Calculated properties

| formula | space group | case | theory | result |
|---|---|---|---|---|
| trigonal Hg3S2Se | P3m1 | cell parameters taken from Cd3S2Se | MACE-MPA-0+D3(BJ) (machine-learned potential) | wavenumber of the lowest-lying optical phonon at the Brillouin zone centre (negative if imaginary) 13.37 cm⁻¹ |
| Ti2GeSi3 | P2/c | -2% biaxial strain in the (001) plane | PET-OMat-S (machine-learned potential) | V/N 14.2 Å^3/atom |
| tetragonal Mn2Sc2Ca4O11 | P4/mmm | cell parameters taken from Ca4Al2Mn2O11 | PBE | mean NN distance 1.993 Å; Sc-site bond length averaged over the 5 nearest neighbours 1.916 Å |
| monoclinic In8P7As | Cm | - | PET-MAD-S 1.6 (machine-learned potential) | wavenumber of the lowest-lying optical phonon at the Brillouin zone centre (negative if imaginary) 50.95 cm⁻¹ |